We ran HSE on a (001) film of Li$_{2}$CuSn$_{2}$ (around 10 Å in thickness) and found that its density of states within about 0.2 eV of the Fermi level is 0.436 states/eV per atom.
We ran HSE on the (010) surface of V5Co (space group Cmmm) (12.2 Å film) and found that its density of states within about 0.2 eV of the Fermi level is 0.735 states/eV per atom.
We ran GGA-PBEsol on a (110)-oriented CaLaYAg surface (space group P4mm) (10.2 Å thin film) and found that its density of states within about 0.2 eV of the Fermi level is 1.224 states/eV per atom.
We ran r2SCAN+D3(BJ)-ATM on a (110)-oriented ZrTiAg surface (space group P4/nmm) (9.8 Å thin film) and found that its density of states within about 0.2 eV of the Fermi level is 1.189 states/eV per atom.
We ran r²SCAN on a (001)-oriented SrRh$_{2}$As$_{2}$ surface (space group P2$_{1}$/c) (8.4 Å thin film) and found that its density of states within about 0.2 eV of the Fermi level is 0.274 states/eV per atom.
We ran r2SCAN+rVV10 on a (110)-oriented YPdNiIn surface (space group F$\bar{4}$3m) (9.3 Å thin film) and found that its density of states within about 0.2 eV of the Fermi level is 0.591 states/eV per atom.
We ran r2SCAN+rVV10 on a (10$\bar{1}$0)-oriented Ni$_{2}$Si surface (space group P$\bar{6}$2m) (22.1 Å thin film) and found that its density of states within about 0.2 eV of the Fermi level is 0.417 states/eV per atom.
We ran sX-LDA on a (11$\bar{2}$0)-oriented LaHfAs$_{2}$ surface (space group R$\bar{3}$m) (10.0 Å thin film) and found that its density of states within about 0.2 eV of the Fermi level is 0.335 states/eV per atom.
When a (10$\bar{1}$1)-oriented Ni$_{2}$Sn$_{3}$ surface (space group R$\bar{3}$c) (10.5 Å thin film) is calculated with GGA-PBEsol, the density of states within about 0.2 eV of the Fermi level is 0.528 states/eV per atom.
When Pd$_{6}$Ge$_{2}$S (space group P$\bar{6}$2m) is calculated with GGA-PBEsol, the density of states within about 0.2 eV of the Fermi level is 0.329 states/eV per atom.
When InGa2N2As (space group Imm2) is calculated with vdW-DF-cx, the density of states within about 0.2 eV of the Fermi level is 0.160 states/eV per atom.
When a (100)-oriented CaIrPtSi$_{2}$ surface (space group P4/nmm) (4.1 Å thin film) is calculated with r2SCAN+SOC, the density of states within about 0.2 eV of the Fermi level is 0.314 states/eV per atom.
When a (110)-oriented MoPt$_{8}$ surface (space group I4/mmm) (11.8 Å thin film) is calculated with r²SCAN, the density of states within about 0.2 eV of the Fermi level is 0.993 states/eV per atom.
We ran optPBE-vdW on a (010)-oriented LaN$_{2}$ surface (space group C2/c) (8.2 Å thin film) and found that its density of states within about 0.2 eV of the Fermi level is 0.616 states/eV per atom.
We ran r2SCAN+SOC on a (110)-oriented La$_{8}$Zn surface (space group I4/mmm) (22.6 Å thin film) and found that its density of states within about 0.2 eV of the Fermi level is 1.312 states/eV per atom.
When Sn4SbP2 (space group R-3m) is calculated with WC (remark: doubtful), the density of states within about 0.2 eV of the Fermi level is 0.381 states/eV per atom.
When a (010)-oriented ScCoTiSi$_{2}$ surface (space group C2/m) (7.7 Å thin film) is calculated with HSE03, the density of states within about 0.2 eV of the Fermi level is 0.637 states/eV per atom.
When the (110) surface of Y2CuTe (space group Cmcm) (7.9 Å film) is calculated with GGA-PBEsol, the density of states within about 0.2 eV of the Fermi level is 1.087 states/eV per atom.
We ran r²SCAN on Ti$_{2}$MoGe$_{2}$ (space group P4/mbm) and found that its density of states within about 0.2 eV of the Fermi level is 0.359 states/eV per atom.
When AuCu$_{4}$ (space group I4/m) is calculated with HSE, the density of states within about 0.2 eV of the Fermi level is 0.226 states/eV per atom.
We ran r²SCAN on a (010)-oriented CrPd$_{2}$Au$_{6}$ surface (space group C2/m) (6.0 Å thin film) (remark: not the ground state) and found that its density of states within about 0.2 eV of the Fermi level is 0.381 states/eV per atom and its largest spin moment on one atom is 4.079 μB.
When Ag$_{2}$In$_{3}$Sn$_{2}$ (space group C2/m) is calculated with HSEsol+SOC (remark: doubtful), the density of states within about 0.2 eV of the Fermi level is 0.409 states/eV per atom.
When a (0001) film of Sc$_{4}$Ir$_{2}$Si (about 15 Å thick, orientation given in the ordered crystal's axes, with hafnium in place of the outermost scandium) is calculated with HSE, the density of states within about 0.2 eV of the Fermi level is 0.592 states/eV per atom.
When a (010)-oriented Sc$_{3}$FeC$_{4}$ surface (space group Immm) (8.6 Å thin film) is calculated with r²SCAN, the density of states within about 0.2 eV of the Fermi level is 0.425 states/eV per atom, the spin polarisation near the Fermi level is -19.42 % and the largest spin moment on one atom is 2.518 μB.